DFT results

Compound & Symmetry & Case & Functional & Result \\
\hline
NiPdAu2Sb8 & I4/mmm & - & MACE-MPA-0 (machine-learned potential) & lowest q = 0 optical phonon frequency ν_opt (minus sign if imaginary) 33.68 cm^-1 \\
wolframite-type ScNbO4 & P2/c & +3% biaxial strain in the (001) plane, other dimensions held & r2SCAN meta-GGA & lowest q = 0 optical phonon frequency ν_opt (minus sign if imaginary) 114.9 cm^-1; mean high-frequency relative permittivity 4.950; long-wavelength index of refraction (isotropic average) 2.225 \\
Ba2Ni3Ga & Pmm2 & - & HISS & lowest q = 0 optical phonon frequency ν_opt (minus sign if imaginary) 61.78 cm^-1 \\
alpha-zinc pyrovanadate & - & [010], [100] shear strain component = +1.5% & r2SCAN meta-GGA & lowest q = 0 optical phonon frequency ν_opt (minus sign if imaginary) 73.31 cm^-1; mean high-frequency relative permittivity 4.149; long-wavelength index of refraction (isotropic average) 2.037 \\
ordered In0.25Al0.75N & R3m & - & DFT (PBEsol) & lowest q = 0 optical phonon frequency ν_opt (minus sign if imaginary) 89.57 cm^-1; average lattice thermal conductivity at room temperature 77.17 W/m-K; κ_ph(300 K) perpendicular to the c axis 102.8 W/m-K; direction-averaged lattice contribution to the thermal conductivity at room temperature with every element isotopically pure 77.56 W/m-K \\
HfTaGa & P4/nmm & - & DFT (PBEsol) & lowest q = 0 optical phonon frequency ν_opt (minus sign if imaginary) 82.57 cm^-1 \\
Ba2LiAuAs2 & P-6m2 & - & DFT (PBEsol) & lowest q = 0 optical phonon frequency ν_opt (minus sign if imaginary) 63.25 cm^-1 \\
ordered In0.2Ga0.8As & R3m & - & HSE06 hybrid DFT & lowest q = 0 optical phonon frequency ν_opt (minus sign if imaginary) 40.62 cm^-1 \\
ZrNbMo2N4 & Pmm2 & - & PET-OMat-S (machine-learned potential) & lowest q = 0 optical phonon frequency ν_opt (minus sign if imaginary) 162.8 cm^-1 \\
bismuth niobate (BiNbO4) & Cm & - & DFT (PBEsol) & lowest q = 0 optical phonon frequency ν_opt (minus sign if imaginary) 95.34 cm^-1; mean high-frequency relative permittivity 5.474; long-wavelength index of refraction (isotropic average) 2.340 \\
Sr2Se3 & I41md & at 4 GPa & r2SCAN meta-GGA & lowest q = 0 optical phonon frequency ν_opt (minus sign if imaginary) 29.27 cm^-1 \\
sodium peroxide (NaO) & P63/mmc & pressurized to 3 GPa & DFT (PBEsol) & lowest q = 0 optical phonon frequency ν_opt (minus sign if imaginary) 115.5 cm^-1; mean high-frequency relative permittivity 2.710; long-wavelength index of refraction (isotropic average) 1.646; optical birefringence (extraordinary minus ordinary) 0.197 \\
SrZn2Y & Fm-3m & - & PET-OMat-S (machine-learned potential) & lowest q = 0 optical phonon frequency ν_opt (minus sign if imaginary) 85.05 cm^-1 \\
3R-gallium selenide & - & +1% uniaxial deformation along [1-100] & SevenNet-l3i5+D3(BJ) (machine-learned potential) & lowest q = 0 optical phonon frequency ν_opt (minus sign if imaginary) 46.00 cm^-1 \\
AlB2-type zirconium diboride & P6/mmm & -0.8% uniaxial deformation along [1-100] & HSE06 hybrid DFT & lowest q = 0 optical phonon frequency ν_opt (minus sign if imaginary) 468.2 cm^-1 \\
Ge2Nb2O7 & C2/m & - & MACE-MPA-0 (machine-learned potential) & lowest q = 0 optical phonon frequency ν_opt (minus sign if imaginary) -129.8 cm^-1 \\